HSE06-D3(BJ)//r2SCAN+rVV10 gives the reaction SiH4(g) + Cl* → SiH3* + HCl(g) (exchange with a surface group; the two bonds swap partners) at a surface Si atom on chlorine-terminated Si(001)-2×1 surface (2.36 nm² surface cell) (remark: not checked against measurements; includes a rearrangement after desorption; other bonds change too) a desorption energy of the gaseous product of -0.11 eV.
transition-state theory on ωB97M-V//r2SCAN+rVV10 gives the reaction O-[C6H15Si]* + Ru(EtCp)2 → O-Ru(EtCp)* + [C6H15Si]EtCp (Ru(EtCp)2 = bis(ethylcyclopentadienyl)ruthenium) at a full inhibitor layer of butyl(dimethylamino)dimethylsilane (bound by SiMe2(nBu)(NMe2) + H* → SiC6H15* + C2H7N; 0.7 per nm²) on methylated a-SiO2 (SiOCH model) with 2.8 Si-CH3 and 1.4 OH per nm² (supercell area 1.45 nm², p_gas = 10 Pa) (remark: not checked against measurements; a higher saddle may lie on the way; from a constrained structure, not a true saddle; one patch of a glass that a learned potential made; the slab may have a lower form; with estimated vibrations) a log10 of the rate constant of the reaction from the adsorbed state in s⁻¹ (250 °C) of -23.8.
PBE0-D3(BJ)//ωB97X-D3(BJ) gives the reaction WOI(g) + e⁻ → WO⁻(g) + I(g) (remark: not checked against measurements; includes a large, rough spin-orbit shift) a thermochemical threshold energy at 0 K of 2.31 eV.
rev-vdW-DF2 predicts that gaseous Ga(iPr-amd)2Cl (from the crystal with space group C2/c, 2 formula units per primitive cell) has a dipole moment of 4.72 D, a mean Ga-Cl bond length of 2.227 Å and a mean Ga-N bond length of 2.052 Å.
TASK gives O vacancy near the amorphous Al2O3/amorphous InGaZnO4 interface (site in the amorphous Al2O3 film, 0.4 Å off interface 2, bonds to 2 aluminum and 2 indium) (remark: one site in one model; one charge is only metastable; includes a wider rearrangement of the stack; not converged with the cell's size; an unsure charge correction; a lower structure may be missing; the same calculation in HSE06 missed its lab check) a transition level above valence band of amorphous InGaZnO4 (+2/+1) of 3.34 eV and a transition level above valence band of amorphous InGaZnO4 (+2/0) of 2.58 eV.
PBE0-D3(BJ)/SMD//B3LYP-D4 gives the aqueous cleavage of the Si-O bond of Si(OH)3-OSi(OH)3 (a cluster model of SiO2) by acid hydrolysis with H3O⁺ (2 further explicit waters, etchant at 1 mol/L, associative path) (remark: this method missed its lab check; the change with temperature is unreliable; probably too high, as the hydronium must stay beside the bond) a log10 of the Eyring rate per bond in s⁻¹ (80 °C, 1 mol/L of etchant) of -1.2 and a log10 of the Eyring rate per bond in s⁻¹ (160 °C, 1 mol/L of etchant) of -0.3.
r2SCAN+rVV10 predicts that the reaction [C5H7O2]* + Hf(MeCp)2Me(OMe) → Me* + [C5H7O2]Hf(MeCp)2(OMe)* (Hf(MeCp)2Me(OMe) = methoxo(methyl)bis(methylcyclopentadienyl)hafnium) at a full inhibitor layer of acetylacetone (enol) (bound by Hacac + OH* → C5H7O2* + H2O; 3.3 per nm²), less one molecule per cell, on amorphous HfO2 surface with an OH density of 6.7 nm⁻² (1.19 nm² supercell) (remark: one patch of a glass that a learned potential made) has a reacting Hf-O distance at the transition state (shorter of two) of 2.14 Å, a reacting Hf-O distance at the transition state (longer of two) of 3.95 Å, a reacting C-Hf distance at the transition state (shorter of two) of 2.54 Å and a reacting C-Hf distance at the transition state (longer of two) of 2.66 Å.
r2SCAN + Boltzmann transport with a constant mean free path gives La5Ni2Al3 (Cmcm) (r2SCAN structure, axes b < c < a) (remark: this method missed its lab check; the mean Hall coefficient's sign depends on the scattering that is assumed; the bands' parts of the mean Hall coefficient nearly cancel, so unequal scattering could change even its sign) an ordinary weak-field Hall coefficient at 295 K (negative if electron-like) (field along a) of 4.29 ×10⁻¹⁰ m³/C, an ordinary weak-field Hall coefficient at 295 K (negative if electron-like) (field along b) of 0.329 ×10⁻¹⁰ m³/C, an ordinary weak-field Hall coefficient at 295 K (negative if electron-like) (field along c) of 5.13 ×10⁻¹⁰ m³/C and an ordinary weak-field Hall coefficient at 295 K (negative if electron-like) (averaged over directions) of 3.25 ×10⁻¹⁰ m³/C.
HSE06 + one-dimensional multiphonon theory gives As_Si in β-silicon nitride (spin magnetic moments of 1 and 0 μB in charge states 0 and -1, respectively, metastable in charge state -1) (remark: one charge is never the lowest (negative U); one vibration describes it poorly; depends on where the coupling is taken; such values missed their lab check badly, and real capture can be far faster) a direct multiphonon capture cross-section at 300 K (electron capture at charge 0) of 1.6e-16 cm², a direct multiphonon capture cross-section at 150 K (electron capture at charge 0) of 1.6e-16 cm², a direct multiphonon capture cross-section at 450 K (electron capture at charge 0) of 2.2e-16 cm², a direct multiphonon capture coefficient at 300 K (electron capture at charge 0) of 2.3e-09 cm³/s and an activation energy of the capture cross-section near 300 K (electron capture at charge 0) of 0.01 eV.
r2SCAN+rVV10 gives a surface O atom (bonded to Ga, and to Mo of the adsorbate; 0.1 Å below the adsorbate-free surface's top heavy atom) beside the adsorbed product of the step O-H* + MoO2Cl2 → O-MoO2Cl* + HCl on GaN(0001) with 75% OH and 25% H2O on the top-layer Ga sites (adsorption density 0.95 nm⁻²) (remark: the slab has an unscreened polarization field; the surface is metastable, as it has a lower form; the product may have lower forms) a bond length O-Ga of 1.81 Å and a bond length O-Mo (to the adsorbate) of 1.84 Å.
scalar-relativistic r2SCAN predicts that the isolated neutral S–W diatomic system (state: lowest found, energy reference: free atoms) (remark: not checked against measurements; lacks spin-orbit coupling, which matters here) has an interaction energy (0.9 Å apart) of 199.4 eV, an interaction energy (1 Å apart) of 124.1 eV, an interaction energy (1.1 Å apart) of 78.95 eV, an interaction energy (1.2 Å apart) of 49.95 eV, an interaction energy (1.3 Å apart) of 30.11 eV and an interaction energy (1.4 Å apart) of 16.98 eV.
RPBE//r2SCAN+rVV10 gives the reaction SiH3CH3(g) → SiH2CH3* + H* (dissociative adsorption; SiH2CH3 goes to the Ge atom and H to the B atom) at the two atoms of one dimer (bare Ge and bare B) on clean Ge(001)-(2×1) (2.56 nm² surface cell) (remark: not checked against measurements) a reaction energy (from the separated reactants to the product) of -1.08 eV.
transition-state theory on r2SCAN+rVV10 predicts that the reaction O-H* + MoOCl4 → O-MoCl4(OH)* on amorphous Ta2O5 surface with an OH density of 4.7 nm⁻² (supercell area 1.27 nm², p_gas = 10 Pa) (remark: this method missed its lab check on sticking probabilities; includes a surface proton's move; one patch of a glass that a learned potential made; the slab has a lower form; with estimated vibrations) has a log10 of the prefactor of the reaction from the adsorbed state in s⁻¹ (250 °C) of 12.6 and a log10 of the rate constant of the reaction from the adsorbed state in s⁻¹ (250 °C) of 6.5.
r2SCAN+rVV10 gives a slab model of the monoclinic ZrO2 (110) surface (P21/c, free-standing, 8 cation layers) (1 O adsorbed as peroxide per 39 Å² cell on each surface) (remark: not checked against measurements) a change from the bulk in the spacing between cation layers 1 and 2 (counted from the surface, mean of both faces) of -18.1 %, a change from the bulk in the spacing between cation layers 2 and 3 (counted from the surface, mean of both faces) of 7.5 %, a change from the bulk in the spacing between cation layers 3 and 4 (counted from the surface, mean of both faces) of -4.5 % and a change from the bulk in the spacing between cation layers 4 and 5 (counted from the surface, mean of both faces) of 2.8 %.
HSE06 on r2SCAN geometries gives an O atom (bonded to 2 Ga and 1 Zn; 3.57 Å from the defect) at interstitial H (charge +1; as a hydroxyl; nearest metals Zn at 2.4 Å, Zn at 2.4 Å, In at 2.7 Å, In at 2.7 Å and In at 2.7 Å) in amorphous InGaZnO4 of low density (5.24 g/cm³) (remark: such values missed their lab check; a learned potential made the glass) a quadrupole coupling C_Q of ¹⁷O of 4.83 MHz.
PBEsol gives gallium-doped tetragonal Hf0.5Zr0.5O2 (space group P42/nmc) with Ga on 6.25% of its cation sites and compensating vacancies on 1.56% of its O sites (lattice-matched to the polar phase's (001) plane under 0% biaxial strain, own minimum-energy orientation, cation disorder from a single Hf15Zr15Ga2O63 SQS) (remark: not checked against measurements; the tetragonal cell is distorted, and is tetragonal only on average) a mean optical permittivity of 5.25.
r2SCAN predicts that RuAl (Pm-3m) (under a constant hydrostatic pressure of 4 GPa, in tension along [100], other stresses relaxed, stress and strain counted from the hydrostatic state) has a distance between the Ru-Ru neighbours that the load stretches most (at 20% tensile strain) of 3.556 Å.
LC-ωPBE-D3(BJ)/SMD//B3LYP-D4 gives the aqueous reaction H2O + H4O7Si4 (SMILES O[Si]12O[SiH]3O[SiH](O[SiH](O3)O1)O2) → H6O8Si4 (SMILES O[SiH]1O[SiH]2O[SiH](O1)O[Si](O)(O)O2) (purely implicit solvation in pure water, undissociated molecules at 1 M) (remark: checked against only a few measurements) a Gibbs energy of reaction at 25 °C of -43.7 kJ/mol.
RPBE on rescaled rev-vdW-DF2 geometries predicts that Hf in place of one Si atom 4.4 Å below the Si-terminated tetragonal WSi2(112) surface (remark: the same calculation in rev-vdW-DF2 missed its lab check on pure metals) has a substitution energy (Hf taken from solid Hf, Si returned to solid Si) of 1.28 eV.
B3LYP-D4/C-PCM gives the second TS of Si-N bond scission by the HF2⁻ ion in aqueous solution (Si(NH2)2F-NHSiH3 cluster model of silicon nitride) (6 further explicit waters, etchant at 1 mol/L, associative path; at this point: 2 H transfers) a Si-N distance (bond to the leaving group) of 1.734 Å and a magnitude of the imaginary frequency of 662 cm-1.
r2SCAN gives H_i in zincblende indium(III) phosphide (charge state +1) (remark: rough, as an atom is too loosely held to be harmonic) a stretching force constant between H and P (the nearest P) of 18.3 eV/Å², a stretching force constant between H and In (the nearest In) of 0.6 eV/Å² and a stretching force constant between H and In (the 2nd to 4th nearest In) of 0.0 eV/Å².
ωB97M-V/SMD//B3LYP-D4 gives the aqueous cleavage of the Si-Si bond of Si(SiH3)3-SiH3 (a cluster model of silicon) by OH⁻ (3 further explicit waters, etchant at 1 mol/L, an alternative to the lowest path found, associative path) (remark: this method missed its lab check) a Gibbs energy barrier at 25 °C (largest rise from the reactants or any minimum reached first) of 70.4 kJ/mol.
ωB97X-D3(BJ) predicts that gaseous Mo(PF3) (name: (trifluorophosphine)molybdenum) (remark: a ground state's spin is unsure) has a Hirshfeld charge on the Mo atom of 0.18 e, a Hirshfeld charge on the trifluorophosphine ligand of -0.18 e, a Hirshfeld spin population on the Mo atom of 3.86 and a Hirshfeld spin population on the trifluorophosphine ligand of 0.14.
HSE06 on r2SCAN geometries predicts that GaAs (F-43m) with Bi on 3.12% of the As sites (6.9×10²⁰ cm⁻³) (periodic array of neutral dopants, at the undoped r2SCAN lattice, no spin-orbit coupling) (remark: not checked against measurements) has a band velocity relative to the undoped band's (corrected for the array's band folding, conduction band, at the level that one electron per dopant would reach) of 1.01, a spectral weight kept by the unfolded band (conduction band, at the level that one electron per dopant would reach) of 97 %, a share of the band on Bi (conduction band, at the level that one electron per dopant would reach) of 0.8 % and a share of the band on the replaced atom before doping (conduction band, at the level that one electron per dopant would reach) of 1.3 %.